DFT results

Crystal; Symmetry; Functional; Distance to the next valence band [eV]
Ca2ScSbO6; P21/m; r²SCAN; 0.19
triclinic C8H6BrN; P-1; r2SCAN+rVV10; 0.07
C16H10; P21/c; r2SCAN+rVV10; 0.00
RbZr2(PO4)3; R-3c; r²SCAN; 0.00
cubic AlCs3H6; Fm-3m; r²SCAN; 0.00
orthorhombic In2Ba3Sb4; Pnnm; r2SCAN+rVV10; 0.02
rhombohedral ZnSnB2O6; R-3; r²SCAN; 0.23
orthorhombic PbRb2Cl4; Pbam; r2SCAN+rVV10; 0.26
orthorhombic NiK2P2; Cmcm; r²SCAN; 0.68
Ra3ZnGe2O8; P-3m1; r²SCAN; 0.00
Cs2TcH9; P-62m; r²SCAN; 0.00
tetragonal Sc2Sm2BaO7; P42/mnm; r²SCAN; 0.00
monoclinic PmPr2Cs3Se6; C2/m; r2SCAN+rVV10; 0.00
triclinic Al2Si4O12; P-1; r2SCAN+rVV10; 1.07
KCuP2Se5; P21/c; r2SCAN+rVV10; 0.00
PaNbO5; P2221; r²SCAN; 0.17